DFT results

When monoclinic RhNi3Si4 [Pm] is calculated with DFT-r2SCAN, the D_calc is 6.52 g/cm³, the formation energy with respect to competing phases is 4 meV/atom, the E_coh per atom is 5.32 eV/atom and the DOS at E_F is 0.24 per eV per atom. When hexagonal ZrN [P63/mmc] is calculated with DFT-r2SCAN, the D_calc is 7.25 g/cm³, the formation energy with respect to competing phases is 59 meV/atom, the E_coh per atom is 7.13 eV/atom and the DOS at E_F is 0.25 per eV per atom. As measured, ZrN (NaCl type, Fm-3m) has a cohesive energy of 7.48 eV per atom. As measured, ZrN (cubic, Fm-3m) has a density of 7.32 g/cm³ (293 K). We ran DFT-PBEsol on ZrNb3Fe8 [P-4m2] and found that its D_calc is 8.87 g/cm³, its formation energy with respect to competing phases is 24 meV/atom and its DOS at E_F is 1.13 per eV per atom. We ran r²SCAN+U on spinel Co2SiO4 and found that its D_calc is 5.15 g/cm³ and its formation energy with respect to competing phases is 25 meV/atom. Experimentally, it has a density of 5.174 g/cm³ (spinel, from X-ray cell). We ran r²SCAN+rVV10 on Mg2WSe5 [P1] and found that its D_calc is 5.72 g/cm³, its formation energy with respect to competing phases is 58 meV/atom and its E_coh per atom is 4.11 eV/atom. When orthorhombic Si2Te [Cmcm] is calculated with r²SCAN+rVV10, the D_calc is 3.93 g/cm³, the formation energy with respect to competing phases is 53 meV/atom, the E_coh per atom is 4.05 eV/atom and the DOS at E_F is 0.08 per eV per atom. When orthorhombic Rh2FeCuO5 [Cmcm] is calculated with r²SCAN+U, the D_calc is 7.28 g/cm³, the formation energy with respect to competing phases is 185 meV/atom and the DOS at E_F is 0.27 per eV per atom. When tetragonal InCr2Ti [P4mm] is calculated with DFT-r2SCAN, the D_calc is 6.78 g/cm³, the formation energy with respect to competing phases is 78 meV/atom, the E_coh per atom is 3.57 eV/atom and the DOS at E_F is 0.29 per eV per atom.